Crystal & System & Method & Remark & Result \\
\hline
Pca2₁ ZrO$_2$ with 6.25% Ge on the cation sites & (111) film at -2% biaxial strain, one quasi-random Zr30Ge2O64 cell & r2SCAN+rVV10 & - & unit-cell volume per cation site 33.12 Å^3; mean polar displacement of the anions from their fluorite sites 0.243 Å; mean biaxial stress (tension positive) -7.9 GPa \\
Hf-doped wurtzite AlN with Hf on 6.25% of cation sites and charge-compensating vacancies on 2.08% of cation sites & (0001) film at -1% biaxial strain, one quasi-random Al44Hf3N48 cell & r2SCAN+rVV10 & - & unit-cell volume per cation site 21.02 Å^3; c/a axial ratio 1.618; average internal structural parameter u 0.3826; mean biaxial stress (tension positive) -4.5 GPa \\
polar o-ZrO$_2$ with 6.25% of the cations replaced by Gd and 1.56% of the O sites left vacant as compensation & (111) film at -1% biaxial strain, one quasi-random Zr30Gd2O63 cell, uniform polarization reversal through the tetragonal structure & r2SCAN+rVV10 & 4f levels left out & volume per cation site at the transition state 34.10 Å^3; calculated band gap (at the transition state) 4.18 eV \\
polar Pca2₁ phase of ZrO$_2$ with 12.5 cat.% Y and 6.25 cat.% Mo & stress-free, one quasi-random Zr26Y4Mo2O64 cell, uniform polarization reversal with oxygen crossing the cation planes, through Pbcm & r2SCAN+rVV10 & - & volume per cation site at the transition state 33.63 Å^3; calculated band gap (at the transition state) 1.53 eV \\